Within r²SCAN, the (10-2) surface of Y2Au5F21 in P2/c (ending in F over F and F) is found to have a theoretical band gap energy at the crystal face of 2.19 eV. The (0 0 1) surface of monoclinic Ca1 Mo1 O3 in P2_1/c (outermost layer 2 O, subsurface Ca) was studied in r2SCAN+U, where its theoretical band gap energy at the crystal face equals 1.03 eV.